Computed values

[DFT-PBEsol] PtCu4, (001) film, about 7 Å thick, with Fe for the outermost Cu: work function Φ = 4.8 eV
[DFT-r2SCAN] NbMoN in P3m1, (11-20) surface, 7.7 Å film: mean density of states in a window of roughly ±0.2 eV centred on EF = 0.656 states/eV per atom
[DFT-r2SCAN] orthorhombic Ti6MoCo5 in Immm, orthorhombic, (001) facet, thickness t = 12.6 Å (remark: doubtful): magnetization M = 0.1 μ_B/atom
[DFT-PBEsol] rhombohedral La3Au3As2PH3 in R3, rhombohedral: formation energy per atom = -0.9 eV atom⁻¹
[DFT-r2SCAN] monoclinic TiWO3 in C2/m, monoclinic: lattice parameter a = 11.41 Å, b-axis lattice constant = 2.804 Å, c-axis lattice parameter = 7.048 Å, mass per unit volume = 8.781 g/cm3, avg. NN distance rNN = 1.992 Å, β (conventional cell) = 110.3 deg
[DFT-HSE06] hexagonal ScS in P6_3/mmc, hexagonal, W(Sc), 1/18 substitution: mean density of states in a window of roughly ±0.4 eV centred on EF = 0.400 states/eV per atom
[MEAM (force field)] tetragonal CoPt3 in P4/mmm, tetragonal, (110) facet, thickness t = 7.7 Å: surface energy γ = 2.3 J m⁻²
[PBEsol+DMFT] rhombohedral Fe2CoNi4 in R3m, rhombohedral: max. long-lived d moment (PM state) = 1.820 Bohr magnetons, largest instantaneous d-shell moment m_inst = 2.381 Bohr magnetons
[SevenNet-l3i5 (machine-learned potential)] monoclinic ordered Sn0.4Si0.1Ge0.5 in Cm, monoclinic, Sb(Sn) (site 2 of 4), 1/12 substitution: energy of substitution = 0.3 eV
[DFT-HSE06] Ca5Ag4Zn in P4/mmm, (110) surface, 7.8 Å film (remark: doubtful): mean density of states in a window of roughly ±0.2 eV centred on EF = 0.620 states/eV per atom
[LDA+SOC] alpha-Np: computed electronic band gap = 0.0 eV; vs expt.: band gap 0 eV (a metal, no gap)
[HSEsol] MgCd2Cl6, 2D slab: computed widest DOS gap near the Fermi level EF = 5.479 eV, computed energy separation between the highest filled and lowest empty states = 5.479 eV
[SevenNet-0 (machine-learned potential)] Pd8Cu2In in C2/m: min. optical phonon freq. at Γ (imag. as negative) = 55.56 cm^-1
[SevenNet-l3i5 (machine-learned potential)] tetragonal YSc4Ir5 in P4/mmm, tetragonal: formation energy per atom = -1.0 eV atom⁻¹
[MACE-MPA-0 (machine-learned potential)] TiMo2 in I4/mmm: min. optical phonon freq. at Γ (imag. as negative) = 179.2 cm^-1
[rVV10] CaPb2O2Cl2 in C2/m (remark: without LO-TO splitting): highest phonon wavenumber at q = 0 (without LO–TO splitting) = 432 cm^-1
[GAM] Ba3Ti4O9 in R-3m, Na substituting for Ba (12-fold site), 1 in 6: mean density of states in a window of roughly ±0.4 eV centred on EF = 0.330 states/eV per atom, spin polarization near the Fermi level = 68.31 %, total spin magnetic moment of the cell = 6.914 Bohr magnetons, largest local magnetic moment (spin contribution) = 0.796 Bohr magnetons
[LDA+U] tetragonal NiTaO4 in I4_1md, tetragonal, (110) facet, thickness t = 11.6 Å (remark: doubtful: it includes the strain energy of another functional's geometry): surface energy γ = 1.2 J m⁻²
[MACE-MPA-0 (machine-learned potential)] tetragonal Hf2ZrSnO8 in P-42m, tetragonal: B0 = 217 GPa
[PET-MAD-S 1.6 (machine-learned potential)] orthorhombic RhPtAl2 in Cmmm, orthorhombic, Rh(Pt) (q = 0), 32-atom simulation cell, with respect to the elemental phases: formation energy E_f = -0.3 eV
[DFT-HSE06] orthorhombic LaAuOS in Cmme, orthorhombic, Vac(O) (q = 0), supercell of 32 atoms: computed widest DOS gap near the Fermi level EF = 0.690 eV, computed energy separation between the highest filled and lowest empty states = 0.000 eV, largest local magnetic moment (spin contribution) = 0.043 Bohr magnetons
[DFT-HSE06] tetragonal V3Cr2 in I4/mmm, tetragonal, (001) facet, thickness t = 14.5 Å: work function Φ = 3.9 eV
[MACE-MPA-0 (machine-learned potential)] cubic Na2LiRhH6 in Fm-3m, cubic, (110) facet, thickness t = 5.1 Å: surface energy γ = 0.5 J m⁻²
[DFT-r2SCAN] Sc2CuAl in P4/mmm, neutral Cu vacancy, 32-atom cell: mean density of states in a window of roughly ±0.4 eV centred on EF = 0.682 states/eV per atom